First-principles data

We ran DFT (r2SCAN) on a neutral vacant bromine site (Va<sub>Br</sub>) in SrHBr [P4/nmm] (24 atoms/cell) and found that its total spin moment m<sub>s</sub> of the cell is 0.999 μ_B and its largest on-site spin moment is 0.027 μ_B.

We ran HSEsol on indium incorporated on the lead sublattice (In<sub>Pb</sub>) in galena (PbS) [Fm-3m] (6.25% In doping) and found that its total spin moment m<sub>s</sub> of the cell is 1 μ_B and its largest on-site spin moment is 0.307 μ_B.

When a neutral vacant gallium site (Va<sub>Ga</sub>) (site 5 of 5) in ordered Ga<sub>0.625</sub>Al<sub>0.375</sub>N [P3m1] (48 atoms/cell) is calculated with r²SCAN+rVV10, the total spin moment m<sub>s</sub> of the cell is 3 μ_B and the largest on-site spin moment is 0.578 μ_B.

We ran PBEsol+U on iron incorporated on the silicon sublattice (Fe<sub>Si</sub>) in ordered Ge<sub>0.5</sub>Si<sub>0.5</sub>O<sub>2</sub> [Cmmm] (1 out of 4) and found that its total spin moment m<sub>s</sub> of the cell is 4.03 μ_B and its largest on-site spin moment is 3.789 μ_B.